crystal & system & theory & remark & Zr 3d5/2 binding energy (referenced to the vacuum level of the adsorbate-free surface, calibrated to one measured line) [eV] \\
\hline
pristine monoclinic ZrO$_{2}$($\bar{1}$11) & surface Zr atom (bonded to 5 O, and to Cl of the adsorbate; 1.0 Å below the adsorbate-free surface's top heavy atom; one of 2 alike) beside the adsorbed product of the step SiCl3* → SiCl2* + Cl* (earlier: Si2Cl6 dissociates at its bond to SiCl3; SiCl3 = trichlorosilyl), adsorbed at an areal density of 0.75/nm² & HSE06 ΔSCF on r2SCAN+rVV10 geometries & its lab check passed, but had no case like this; its calibration, in a metal, may not carry over; the product may have lower forms; less sure for a transition metal in a compound & 187.09 \\